DFT results

HSE06 hybrid DFT predicts that GaRhRuMn in R3m (pressurized to 6 GPa) has a net magnetization of 0.0 μB/atom.
DFT (PBEsol) gives PbMnCdF6 in P312 (on the lattice of PbMnZnF6) a net magnetization of 0.6 μB/atom.
r2SCAN meta-GGA gives FePd2Ni in P4/mmm ((001) plane strained biaxially by +2%, remaining dimensions unchanged) a net magnetization of 1.2 μB/atom.
WC predicts that LiLa2RuO6 in C2/m has a net magnetization of 0.3 μB/atom.
DFT (PBEsol) gives IrMn2O4 in P2/m a net magnetization of 1.3 μB/atom.
DFT (PBEsol) gives Au3AgNi8 in P-6m2 a net magnetization of 0.3 μB/atom.
OFR2 gives 1T-CrS2 a net magnetization of 0.7 μB/atom.
WC gives Ga2Pu in P6/mmm a net magnetization of 1.9 μB/atom.
PBEsol+SOC predicts that Zn3Pt2Ce in P6/mmm ((0001) biaxial strain, ε = -3%) has a net magnetization of 0.0 μB/atom.
DFT (PBEsol) gives GaCo2Ir2Fe2Si in P-4m2 a net magnetization of 1.0 μB/atom.
DFT (PBEsol) predicts that ordered MnAl1.5Ga1.5 in C222 has a net magnetization of 0.5 μB/atom.
LMBJ predicts that MnCu2SiSSe3 in Cm has a net magnetization of 0.6 μB/atom.
HSE06 hybrid DFT predicts that ReTiS4 in P-3m1 (pressurized to 1 GPa) has a net magnetization of 0.1 μB/atom.
In the lab, TiFe2Al (phase not stated) shows a saturation moment per atom of 0.0275 μB (4.2 K). DFT (PBEsol) predicts that TiFe2Al in P4/mmm has a net magnetization of 0.1 μB/atom.
r2SCAN meta-GGA predicts that TiMnCl6 in R-3 has a net magnetization of 0.6 μB/atom.
DFT-LDA predicts that PbTm3C in Pm-3m has a net magnetization of 1.0 μB/atom.